Simulation summary

Q: What does r2SCAN+rVV10 give for BaIn2Te2S2 [Cccm]?
A: The shear modulus G is 15.8 GPa, the elastic modulus is 40.2 GPa, the Poisson's ratio is 0.27, the mass density is 4.88 g/cm3, the bulk modulus B is 27.7 GPa and the universal elastic anisotropy (AU) is 0.63.

Q: What does DFT (r2SCAN) give for ZrTa2B4 [Immm]?
A: The shear modulus G is 230 GPa, the elastic modulus is 540 GPa, the Poisson's ratio is 0.18, the mass density is 10.9 g/cm3, the bulk modulus B is 278 GPa and the universal elastic anisotropy (AU) is 0.13.